Computed values

Al_Zr near the a-ZrO2/a-Al2O3 interface, 4.7 Å into the amorphous ZrO2 from interface 1, at a site bonded to 6 O by HISS (remark: one site in one model; a metastable level in HSE06; the same calculation in HSE06 missed its lab check) → transition level above valence band of amorphous ZrO2 (0/-1) 1.26 eV
O-deficient site (V_O) with added H close to the a-ZrO2/a-SiO2 interface, 1.2 Å into the amorphous ZrO2 from interface 1 by HSE06 (remark: one site in one model; a metastable level; the passivant doesn't stay bonded at the defect; includes a wider rearrangement of the stack; an unsure charge correction; its depth differs with its charge; this method missed its lab check) → transition level above valence band of amorphous ZrO2 (+3/+2) 4.98 eV